PBEsol on HSE06 geometries gives Cd_Ga in hexagonal gallium nitride (charge 0, spin 1/2, about Cs symmetry, nucleus: Ga with 4 N at 1.94 to 1.95 Å, 1.95 Å from the atom with the most spin) (remark: the isotropic part lacks core polarization) an isotropic ⁶⁹Ga hyperfine coupling a of -42.4 MHz and an axial ⁶⁹Ga hyperfine coupling b (A∥ = a + 2b) of 1.68 MHz.